First-principles data

crystal & space group & case & theory & remark & result \\
\hline
WSi$_2$ & I4/mmm & freestanding 0.68 nm thick membrane with (110) surface orientation, made, 3-atomic-layer slab, ordered N adsorption on the top side at a coverage of 5.6 × 10¹⁴ atoms/cm² & r²SCAN & - & electronic density of states D(E$_F$) per atom of the conducting material 0.640 states/(eV atom) \\
MoP & P$\bar{6}$m2 & freestanding 1.75 nm thick membrane with (0001) surface orientation, made, thickness 11 atomic layers, two Mo-terminated surfaces, plus an ordered top-side H adlayer, areal density 5.5 at./nm² & RPBE on rescaled r²SCAN geometries & - & electronic density of states D(E$_F$) per atom of the conducting material 0.576 states/(eV atom) \\
Ir & Fm$\bar{3}$m & freestanding 1.78 nm thick membrane with (111) surface orientation, made, 8-atomic-layer slab, ordered O adsorption on the top side at a coverage of 7.8 × 10¹⁴ atoms/cm² & PBEsol on rescaled r²SCAN geometries & - & electronic density of states D(E$_F$) per atom of the conducting material 1.04 states/(eV atom) \\
AlNi & Pm$\bar{3}$m & randomly located carbon interstitial defects (C_i), c = 6.1/100 per lattice site, initialized at the position found in a DFT site search & LDA on PBEsol geometries & the interstitials may not be on their most stable site; many interstitials left their starting site; a cell changed shape, which a film might not allow; not fully relaxed & N(E$_F$) 0.36 states/(eV atom) \\
NiSi & Pnma & random substitution of silicon by carbon, Si-site fraction 6%, overall site fraction 3.1/100 & r²SCAN on PBEsol geometries & - & N(E$_F$) 0.26 states/(eV atom) \\
Mo$_2$N & I4$_1$/amd & random substitution of nitrogen by oxygen, N-site fraction 19%, overall site fraction 6.2/100 & PBEsol & the perfect host distorts too; even the perfect host changes shape in PBEsol, so it may not keep this structure & N(E$_F$) 0.68 states/(eV atom) \\
TaC & Fm-3m & randomly placed Si atoms on Ta sites, 2.9 per 100 lattice sites, or 6% of the Ta sites & LDA on PBEsol geometries & - & N(E$_F$) 0.28 states/(eV atom) \\
Ta & Im-3m & free-standing 0.83 nm diameter [110] nanowire, 14 atoms per repeat & RPBE on rescaled r²SCAN geometries & functionals differ widely on its moments & N(E$_F$) 1.43 states/(eV atom) \\